Simulation summary

Formula  System  Method  Remark  Initial mean ICOHP of intact Si–O backbonds, surface Si later bonded to 1 added F [eV]  Final-state average ICOHP of the unbroken back bonds to O of surface Si atoms having 1 added F neighbors [eV]
rearranged F-bearing amorphous SiO2 surface at an adsorbed HF coverage of 0.7 nm⁻²  in-plane supercell area: 1.45 nm2  r²SCAN+rVV10  a rebuilt layer, which a real surface needn't reach; from a provisional projection; one patch of a glass that a learned potential made  -8.90  -9.20